splitting of Rh(CH2CHCH2)(CO)2* into co-products Rh(CH2CHCH2)(CO)* and CO* on the (100) face of rhodium was studied in rev-vdW-DF2 (remark: it probably has a faster way to split), where its d(Rh–C) at the transition state for the bond being cleaved equals 2.51 Å, its abs(ν_imag) at the TS, rigid slab equals 95 1/cm, its total net Bader charge of the adsorbed species in the TS geometry equals -0.37 e and its E_ZPE(TS) − E_ZPE(IS) equals -0.02 eV. An O atom (bonded to 2 Ga and 1 Zn; 2.06 Å from the defect) at an O vacancy holding two H (charge +2; as one H on metal and a hydroxyl; the missing O was bonded to 1 Ga and 3 Zn; nearest metals Zn at 1.8 Å, Zn at 1.9 Å, Ga at 2.2 Å, Zn at 2.9 Å and Ga at 3.3 Å) in amorphous InGaZnO_x (In/Ga/Zn molar ratio 1/3/2) was studied in HSE06 on r2SCAN geometries (remark: such values missed their lab check; a learned potential made the glass), where its ¹⁷O NMR quadrupolar coupling parameter C_Q equals 4.89 MHz. The etch step (*O)SiF3 + HCl(g) → *OH + SiClF3(g) (HCl breaking the last Si-O back bond; once the site has reacted with 2 HF) on amorphous SiO2 with 4.1 × 10¹⁴ F atoms/cm² (initial d(Si-F) = 1.56, 1.57, 1.57 Å and d(Si-O) = 1.60 Å at the reacting Si, 1.60 Å bond broken, cell area 1.45 nm²) was studied in HSE06-D3(BJ)//r2SCAN+rVV10 with a ωB97M-V cluster correction (remark: not checked against measurements; one patch of a glass that a learned potential made; one site of one small amorphous model; the surface is metastable, as it has a lower form), where its adsorption energy E_ads before reaction (negative = exothermic) equals -0.22 eV, its E_rxn (non-interacting products minus non-interacting reactants) equals 0.55 eV, its adsorbed product complex energy with respect to the isolated reactants equals 0.15 eV and its E_des of the gaseous product equals 0.40 eV. Within RPBE on r2SCAN geometries, Zr-site Na in amorphous ZrB2 (site-averaged) (remark: not checked against measurements; a learned potential made the glass) is found to have a substitutional formation energy referenced to bulk Na and bulk Zr of 2.98 eV. Within RPBE//rev-vdW-DF2, the cleavage of adsorbed SiH2Cl2 to adsorbed SiH2Cl plus adsorbed Cl on Ru/Si-terminated CsCl-type RuSi(110) precovered to 16.5 Ru per nm² (slab cell with a surface area of 0.97 nm²) (remark: the surface itself rearranges; the program warned about an electronic state; a lower path, on which other bonds change too, may exist; the path may rise further; only an estimate, as no saddle converged; the top lies below the separated reactants or products) is found to have a saddle-point energy with respect to the gaseous reactant of 0.15 eV. Within r2SCAN + a Boltzmann size-effect model, LaCu2Si2 (I4/mmm) ((100) top surface, current along [010], single crystal with fully diffuse surfaces) (remark: not checked against measurements; its bulk resistivity comes from a calculation that missed its lab check) is found to have a square-wire resistivity at 295 K and 5 nm linewidth of 48.6 μΩ cm, a square-wire resistivity at 295 K and 10 nm linewidth of 30.5 μΩ cm and a square-wire resistivity at 295 K and 20 nm linewidth of 21.3 μΩ cm. Within PW6B95-D3(BJ)//ωB97X-D3(BJ), the gas-phase protolysis RhCp(CO)2 + CH3SH → Rh(CH3S)(CO)2 + CpH (remark: the same calculation in ωB97M-V missed its lab check on activation energies; the saddle lies below the separated products; part of the path wasn't followed, so the barrier may be higher) is found to have an activation enthalpy at 298 K relative to the separated reactants on the singlet surface of 70.8 kJ/mol. Within DD-r2SCAN, the (Ca(Ga) + P(N)) complex in wurtzite GaN (P63mc) (minimum-energy configuration at every charge state) (remark: not checked against measurements) is found to have a V_rel (q = +1, EF = VBM) of 23.8 Å^3, a charge-state +1 relaxation volume, Fermi level pinned to the conduction band edge of 29.8 Å^3, a slope of defect formation energy vs. (001) biaxial tensile strain, charge state +1, Fermi level at VBM of -452 meV/%, a strain derivative of the defect formation energy for uniaxial stress along [100] (tensile strain positive), charge state +1, EF at the VBM, minimum over defect orientations of -244 meV/% and an upper limit over orientations of the formation energy vs. tensile strain slope, uniaxial stress along [100], charge +1, Fermi energy at the valence band edge of -29 meV/%. The reaction Sn(OCH3)* + F* + CH3OH(g) → Sn(OCH3)2* + HF(g) at a top Sn atom (originally bonded to 5 O and 1 F) on fluorinated rutile SnO2 (110) facet with 9.3 × 10¹⁴ F atoms/cm² (1.29 nm² slab cell) was studied in HSE06-D3(BJ)//r2SCAN+rVV10 (remark: not checked against measurements; a state may be metastable; sensitive to the slab's thickness), where its reaction energy for uptake of the ligand equals 1.69 eV. the dissociation of adsorbed CH3CH2CCHCHCHCH into adsorbed CH3CH2CCHCCHCH and H on the Co/Si-terminated CoSi2(110) surface was studied in rev-vdW-DF2, where its d(C–H) at the transition state for the bond being cleaved equals 1.42 Å, its abs(ν_imag) at the TS, rigid slab equals 1135 1/cm, its total net Bader charge of the adsorbed species in the TS geometry equals -2.10 e and its E_ZPE(TS) − E_ZPE(IS) equals -0.15 eV. the silicon nitride cluster model SiF3-NHSiF3 in the second intermediate state of its Si–N bond-breaking reaction with HF in water (3 further explicit waters, etchant at 1 mol/L, associative path; at this point: adduct) was studied in ωB97M-V/SMD//B3LYP-D4, where its Si(central)–N(leaving) Wiberg index equals 0.61, its central Si atomic charge (IAO) equals 1.97 e, its IAO charge on the leaving N equals -1.23 e and its Wiberg bond index of the newly formed Si–O bond equals 0.33. Within r2SCAN meta-GGA, Ir(N) in VN (P-6m2) is found to have a net Bader charge of iridium of -0.84 e, an Ir magnetic moment of 0 μB, a trace of the relaxation volume tensor of 16.9 Å^3, a shortest iridium-vanadium distance of 2.19 Å and a shortest iridium-nitrogen distance of 2.25 Å. Within r2SCAN ΔSCF on r2SCAN+rVV10 geometries, an N atom (in C8H21N2Si; bonded to 2 C and Si) of reacted SiH2(NEt2)2 (split into C8H21N2Si (on N and Si) and H (on Si)) on bare β-Si3N4(0001) (coverage 0.67 per nm²) (remark: not checked against measurements; the surface is metastable, as it has a lower form; other products may be lower) is found to have a N 1s CLS relative to N bonded to 2 C and one Si in free bis(diethylamino)silane of 1.06 eV, an initial-state part of the N 1s shift (relative to N bonded to 2 C and Si in gaseous SiH2(NEt2)2) of 2.28 eV and a final-state (screening) part of the N 1s shift (relative to N bonded to 2 C and Si in gaseous SiH2(NEt2)2) of -1.22 eV. Within r2SCAN+rVV10, a gain peak (mostly the rock of CH3 bonded to C) in the infrared difference spectrum (after less before, reacting groups only, field normal to the surface, 20 cm-1 line width) of the step ZnEt2 → ZnEt* + Et* on adsorbate-free Ir(111) (1.0 nm² per periodic cell) (remark: not checked against measurements; noisy force constants; the product may have lower forms) is found to have an infrared intensity per cell of a single line as high as the gain peak of 49 km/mol. Within r2SCAN meta-GGA, an O atom (bonded to 4 Zn at 1.80 to 2.25 Å) in amorphous Ga-Zn-O with Ga:Zn = 1:5 (pristine, quenched model 3) (remark: such values missed their lab check; a learned potential made the glass; the sign means little, as η is near 1) is found to have a ¹⁷O NMR quadrupolar coupling parameter C_Q of 2.56 MHz and an EFG asymmetry parameter η of 0.91. Within transition-state theory on r2SCAN+rVV10, a single Co adatom on Mo(110) with Pb in a quarter of its top layer (remark: not checked against measurements; the adatom is metastable, as it's lower once it enters or rearranges the surface; a lower route may have been missed; the added element's arrangement is assumed; the prefactor is assumed, and may be tenfold off) is found to have an adatom-surface atom exchange rate per path at 25 °C of 8.3e-14 s⁻¹, an adatom-surface atom exchange rate per path at 100 °C of 1.2e-08 s⁻¹, an adatom-surface atom exchange rate per path at 250 °C of 0.0091 s⁻¹ and an adatom-surface atom exchange rate per path at 400 °C of 16 s⁻¹. Within HSE06 hybrid DFT, O interstitial near the interface of SiO2 on the (0001) and (000-1) faces of 4H-SiC, model 3 (4.6 Å into the 4H-SiC from interface 1 (4H-SiC Si face (0001) against SiO2), q=0 bonding 1 C + 1 Si, q=-2 bonding 3 Si) (remark: one site in one model; this method missed its lab check) is found to have a U_eff (q = -1) of -1.32 eV. Within LAK on r2SCAN geometries, a Ga atom (bonded to 4 O; 2.86 Å from the defect) at an O vacancy (charge 0; the missing O was bonded to 1 In and 2 Ga; nearest metals Ga at 1.4 Å, In at 2.0 Å, Ga at 2.7 Å, Ga at 2.9 Å and Ga at 3.3 Å) in amorphous In-Ga-O with In:Ga = 1:5 (remark: such values missed their lab check; a learned potential made the glass) is found to have a ⁷¹Ga quadrupole coupling C_Q (eQV_zz/h) of 26.1 MHz. Within ωB97X-D3(BJ), the first-order saddle point on the gas-phase protolysis pathway from SiCl(CH3)3 + CH3CH2OH to SiCl(CH3)2(OCH2CH3) + CH4 (on the singlet surface) is found to have a bond-breaking Si···C distance of 2.21 Å, a Mayer bond order (MBO) of the Si–C bond being broken of 0.69, a bond-breaking H···O distance of 1.10 Å, a Mayer bond order (MBO) of the H–O bond being broken of 0.55, a forming Si–O bond length of 1.80 Å and a Mayer bond order (MBO) of the Si–O bond being formed of 0.73. Within RPBE//rev-vdW-DF2, the reaction ScCp2Cl* → Sc(cyclo[CCHCHCHCH])CpCl* + H* on Al/Sc-terminated Al3Sc(111) precovered with 6.9 Cl per nm² (slab cell with a surface area of 2.03 nm²) (remark: any barrier to entering the layer is left out) is found to have a saddle-point energy with respect to the gaseous reactant of 2.51 eV. A Si atom (bonded to 2 H and 2 I) of intact adsorbed SiH2I2 on amorphous Al2O3 bearing 7.2 fluorine atoms per square nanometer (surface concentration Γ = 0.90 nm⁻²) was studied in r2SCAN on r2SCAN+rVV10 geometries (remark: one small patch, and a learned potential made the glass; the surface is metastable, as it has a lower form), where its Bader charge on Si in the ground state equals 2.33 e, its net Bader charge of the core-ionized silicon atom, core-hole charge included equals 1.02 e and its Bader electrons gained by the adsorbate upon core-hole creation (overestimates the charge transfer) equals 0.09. The reaction S(g) → S(surface) on initially clean Ru(10-10) after adsorption of 1.1 S atoms per nm² (0.92 nm² slab cell) was studied in RPBE//r2SCAN+rVV10 (remark: r2SCAN+rVV10 missed its lab check; r2SCAN+rVV10's magnetism here may be an artefact), where its coverage-averaged reaction energy, 0 → this coverage equals -5.36 eV. layered hexagonal AlN (layers constrained to be planar) doped with 18.8% Be on the cation sublattice and charge-compensated by 6.25% vacancies on the N sublattice (unstressed, disorder represented by a single Al39Be9N45 quasirandom cell) was studied in HSE06 on r2SCAN+rVV10 geometries (remark: this method missed its lab check), where its calculated band-gap energy (counting any defect levels) equals 2.61 eV. Within r2SCAN meta-GGA, an O atom (bonded to 1 In, 1 Ga and 2 Zn; 3.57 Å from the defect) at an O vacancy (charge 0; the missing O was bonded to 4 Zn; nearest metals Zn at 1.6 Å, Zn at 1.8 Å, Zn at 1.9 Å, Zn at 2.6 Å and Ga at 3.5 Å) in amorphous In-Ga-Zn oxide (In:Ga:Zn = 1:3:6) (remark: not checked against measurements; a learned potential made the glass; with the core hole its sign may differ) is found to have an O 1s XPS binding energy shift (initial-state approximation) referenced to the mean of all O sites in the defect-free film of 0.13 eV and an initial-state oxygen 1s core-electron binding energy minus that of the same atom without the defect of -0.17 eV.